DFT results

Q: What does r2SCAN, intrinsic part, bands filled at 300 K give for Sc2OsAu (space group Fm-3m)?
A: The unconventional spin Hall conductivity (r²SCAN, spin polarisation along the spin flow) is 0 ħ/e S/cm and the spin Hall conductivity σ<sub>SH</sub> from the r2SCAN meta-GGA is -35 ħ/e S/cm.

Q: What does HSE06 hybrid DFT give for Na2ZnRhO4 (space group P2/m)?
A: The calculated direct band gap is 0.98 eV.

Task: estimate the r2SCAN meta-GGA result for In<sub>2</sub>HfO<sub>5</sub> (space group Pnma).
Answer: shear modulus G 64 GPa and E 168 GPa

Q: What does r2SCAN+U give for Ca<sub>14</sub>CuCdO<sub>16</sub> (space group Pmmm)?
A: The ΔE<sub>f</sub> is -2.99 eV per atom.